Simulation summary

HSE06 hybrid DFT predicts that the (100) surface of Cs2HfCl4Br2 (C2/m) (12.7 Å film) has a surface energy of 0.1 J/m².

r²SCAN+SOC gives a neutral In vacancy (V_In) (site 2 of 2) in CaIn6Ga (P4/mmm) (32-atom supercell, referenced to the pure elements) a formation energy of 0.6 eV.